Compound  Symmetry  Case  Theory  Remark  Lowest resonant phonon-scattering frequency (sharp or broad, from the scattering phase shifts) [THz]
3C-silicon carbide  F$\bar{4}$3m, #216  Re-on-C substitution (Re$_\text{C}$), +1 charge state with 2 unpaired electrons, Re displaced from the lattice site on relaxation  PBEsol (partly with r²SCAN force constants) + T-matrix  not checked against measurements; the defect's scattering is probably a little low; a charged defect's resonance can depend on the cell's size; leaves out scattering by the defect's spin or reorientation; from a small supercell, whose images affect the defect strongly  3.4